DFT results

## gold scandium oxide AuScO3 (space group Cmmm)
r2SCAN results
nearest neighbours (Au–O): 1.96 Å
nearest neighbours (Sc–O): 2.04 Å

## C15H14O7 (space group P2_1)
r2SCAN+rVV10 results
nearest neighbours (C–H): 1.09 Å
nearest neighbours (C–O): 1.20 Å
nearest neighbours (C–C): 1.36 Å

## C9H16B10N2 (space group P-1)
r2SCAN+rVV10 results
nearest neighbours (C–H): 1.08 Å
nearest neighbours (H–B): 1.18 Å
nearest neighbours (C–N): 1.31 Å
nearest neighbours (B–N): 1.48 Å

## Sc-Sn compound Sc3Sn5 (space group Fddd)
r2SCAN results
nearest neighbours (Sn–Sn): 2.84 Å
nearest neighbours (Sc–Sn): 2.95 Å

## CaMnRuAs2 (space group I-4m2)
r2SCAN results
nearest neighbours (Mn–As): 2.46 Å
nearest neighbours (Ru–As): 2.46 Å
nearest neighbours (Ca–As): 3.18 Å

## La2AgSn2 (space group P4/mbm)
r2SCAN results
nearest neighbours (Sn–Sn): 2.92 Å
nearest neighbours (Ag–Sn): 3.03 Å
nearest neighbours (La–Sn): 3.23 Å

## NiRh2S2 (space group Ibam)
r2SCAN results
nearest neighbours (Rh–S): 2.25 Å
nearest neighbours (Ni–S): 2.27 Å

## Y-Mg compound YMg5 (space group P4/mmm)
r2SCAN results
nearest neighbours (Mg–Mg): 3.07 Å
nearest neighbours (Y–Mg): 3.32 Å

## potassium copper gold bromide K2CuAuBr6 (space group I4/mmm)
r2SCAN+rVV10 results
nearest neighbours (Cu–Br): 2.33 Å
nearest neighbours (Au–Br): 2.50 Å
nearest neighbours (K–Br): 3.71 Å

## BaTeSe (space group Amm2)
r2SCAN+rVV10 results
nearest neighbours (Te–Se): 2.71 Å
nearest neighbours (Te–Te): 3.12 Å
nearest neighbours (Ba–Se): 3.27 Å

## cesium zinc cobalt oxide Cs6ZnCoO5 (space group Cm)
r2SCAN+U+rVV10 results
nearest neighbours (Co–O): 1.82 Å
nearest neighbours (Zn–O): 1.88 Å
nearest neighbours (Cs–O): 2.82 Å

## W-Al compound W3Al (space group Cmmm)
r2SCAN results
nearest neighbours (W–Al): 2.68 Å
nearest neighbours (W–W): 2.73 Å

## C16H16 (space group P2_1/c)
r2SCAN+rVV10 results
nearest neighbours (C–H): 1.09 Å
nearest neighbours (C–C): 1.38 Å

## Ce-Au-Al compound CeAu3Al7 (space group R-3c)
r2SCAN results
nearest neighbours (Au–Al): 2.59 Å
nearest neighbours (Ce–Au): 3.27 Å

## cadmium oxalate (space group P2_1/c)
r2SCAN results
nearest neighbours (C–O): 1.25 Å
nearest neighbours (Cd–O): 2.25 Å

## Co2FeAl (space group P4/mmm)
r2SCAN results
nearest neighbours (Co–Al): 2.45 Å
nearest neighbours (Co–Fe): 2.45 Å

## Fr2RbScAt6 (space group Fm-3m)
r2SCAN+rVV10 results
nearest neighbours (Sc–At): 2.96 Å
nearest neighbours (Rb–At): 3.44 Å
nearest neighbours (Fr–At): 4.53 Å

## nickel(III) phosphate (space group C2)
r2SCAN+U results
nearest neighbours (P–O): 1.54 Å
nearest neighbours (Ni–O): 1.84 Å

## NdMoReO8 (space group P21/c)
r2SCAN results
nearest neighbours (Re–O): 1.72 Å
nearest neighbours (Mo–O): 1.76 Å
nearest neighbours (Nd–O): 2.35 Å

## K3NpSb2Se6 (space group C2/m)
r2SCAN+rVV10 results
nearest neighbours (Sb–Se): 2.90 Å
nearest neighbours (Np–Se): 2.95 Å
nearest neighbours (K–Se): 3.25 Å

## beta-Ti2Be17
r2SCAN results
nearest neighbours (Be–Be): 2.10 Å
nearest neighbours (Ti–Be): 2.52 Å

## La6SCl8 (space group R-3)
r2SCAN+rVV10 results
nearest neighbours (La–S): 2.79 Å
nearest neighbours (La–Cl): 2.90 Å

## strontium lead antimonide SrPb2Sb2 (space group R-3m)
r2SCAN+rVV10 results
nearest neighbours (Pb–Sb): 3.04 Å
nearest neighbours (Sr–Sb): 3.34 Å

## V7Ir (space group I4/mmm)
r2SCAN results
nearest neighbours (V–V): 2.54 Å
nearest neighbours (V–Ir): 2.59 Å